| Crystal | Space group | Case | Functional | Remark | Result |
|---|---|---|---|---|---|
| cubic ScAl | Pm-3m, cubic | La diffusing by the vacancy mechanism, from La_Al plus V_Al, ground-state pair has La moved to the Sc sublattice, rich-limit chemical potentials from the elements or vanishing vacancy formation energy, competing compounds neglected | PBEsol on r²SCAN geometries | the same calculation in r2SCAN missed its lab check; the whole cell distorts, so it may depend on the cell's size; may not be converged with the cell's size; an upper bound; diffusion in real samples may be far faster | Ea for diffusion, equilibrium cv, Sc-rich 2.59 eV; Ea for diffusion, equilibrium cv, Al-rich 3.52 eV |
| hexagonal osmium | P63/mmc, hexagonal | Ir diffusing by the vacancy mechanism, occupying the Os lattice site, associated with a missing Os atom | optB86b-vdW on r²SCAN geometries | the same calculation in r2SCAN missed its lab check on differences between solutes | activation energy of diffusion with equilibrium vacancies 6.24 eV; Q at fixed vacancy concentration 2.93 eV |
| Ni2Al3 | P-3m1 | Sc migration by the vacancy mechanism, on Al's site, paired with a vacancy of Al, rich limits set by the pure elements or spontaneous vacancies, ignoring other compounds | PBEsol on r²SCAN geometries | the same calculation in r2SCAN missed its lab check; an upper bound; diffusion in real samples may be far faster | Ea for diffusion, equilibrium cv, Ni-rich 2.61 eV; Ea for diffusion, equilibrium cv, Al-rich 3.64 eV |
| TiSi | Pnma | Cu migration by the vacancy mechanism, on Ti's site, paired with a vacancy of Ti, axes b < c < a, rich limits set by the pure elements or spontaneous vacancies, ignoring other compounds | optB86b-vdW on r²SCAN geometries | the same calculation in r2SCAN missed its lab check; diffusion in real samples may be far faster | Ea for diffusion, equilibrium cv, Ti-rich 6.05 eV; Ea for diffusion, equilibrium cv, Si-rich 4.51 eV |
| cubic ruthenium aluminide | Pm-3m, cubic | Bi diffusing by the vacancy mechanism, Ru sublattice, paired with V_Ru, rich limits at the elemental references or the onset of spontaneous vacancy formation, other compounds not considered | RPBE on r²SCAN geometries | the same calculation in r2SCAN missed its lab check; may not be converged with the cell's size; an upper bound; diffusion in real samples may be far faster | Ea for diffusion, equilibrium cv, Ru-rich 3.61 eV; Ea for diffusion, equilibrium cv, Al-rich 2.34 eV |
| cubic nickel disilicide | Fm-3m, cubic | Ru diffusing by the vacancy mechanism, Ni sublattice, paired with V_Ni, rich limits at the elemental references or the onset of spontaneous vacancy formation, other compounds not considered | PBEsol on r²SCAN geometries | the same calculation in r2SCAN missed its lab check; an upper bound; diffusion in real samples may be far faster | Ea for diffusion, equilibrium cv, Ni-rich 6.39 eV; Ea for diffusion, equilibrium cv, Si-rich 5.03 eV |
| cubic RuTi | Pm-3m, cubic | Hf diffusing by the vacancy mechanism, Ti sublattice, paired with V_Ti, rich limits at the elemental references or the onset of spontaneous vacancy formation, other compounds not considered | r2SCAN meta-GGA | this method missed its lab check; diffusion in real samples may be far faster | Ea for diffusion, equilibrium cv, Ru-rich 4.84 eV; Ea for diffusion, equilibrium cv, Ti-rich 6.53 eV |
| hexagonal vanadium aluminum carbide | P63/mmc, hexagonal | Fe diffusing by the vacancy mechanism, occupying the Al lattice site, associated with a missing Al atom | PBEsol on r²SCAN geometries | the same calculation in r2SCAN missed its lab check; diffusion in real samples may be far faster | activation energy of diffusion with equilibrium vacancies, referenced to bulk Al 3.96 eV |